Calculated properties

compound & space group & system & method & remark & result \\
\hline
IrIn2O6 (001) & Pnnm, orthorhombic & slab thickness = 17.4 Å & PET-MAD-S 1.6 (machine-learned potential) & - & specific surface energy 1.51 J/m2 \\
Ga4NP3 & Pmm2, orthorhombic & phosphorus-site selenium (Se_P) (site 2 of 2), on 1 of 12 sublattice sites & r2SCAN+SOC & doubtful: it includes the strain energy of another functional's geometry & energy of substitution 0.26 eV \\
RbCu2VS4 & Ama2, orthorhombic & rubidium-site cesium (Cs_Rb), on 1 of 4 sublattice sites & DFT-HSE06 & - & energy of substitution -0.16 eV \\
La10Sn3Sb3 & P-62m, hexagonal & neutral vacant lanthanum site (Va_La) (next to 10 La, 3 Sb and 2 Sn), supercell size: 32 atoms & DFT-r2SCAN & - & density of electronic states g(E) within roughly 0.4 eV on either side of the Fermi level 0.957 states/eV per atom \\
MgBe2N2 & P-3m1 & neutral Mg vacancy, 45-atom cell, from the pure elements & DFT-HSE06 & doubtful: it includes the strain energy of another functional's geometry & formation energy 6.47 eV \\
kagome-staircase nickel orthovanadate & - & vanadium-site zinc (Zn_V), on 1 of 4 sublattice sites & PBEsol+DMFT & - & maximum long-time d-shell magnetic moment in the paramagnetic phase 1.797 Bohr magnetons; largest instantaneous d-electron local moment 1.859 Bohr magnetons \\
L10 MnPd & P4/mmm & As substituting for Pd, 1 in 16 & DFT-r2SCAN & - & cell parameter a 2.857 Å; c lattice constant 3.649 Å; average bond length at the dopant site (12 nearest neighbors) 2.785 Å; per-atom volume change ΔV/V0 0.093 % \\
Be2MgZnGe4N8 & Pm, monoclinic & - & DFT-r2SCAN & - & hole conductivity effective mass (directional harmonic mean) 0.828 m_e; energy of mixing ΔE_mix (reference states: BeZnGe2N4 and BeMgGe2N4, both in space group Ama2) 0.121 meV atom⁻¹ \\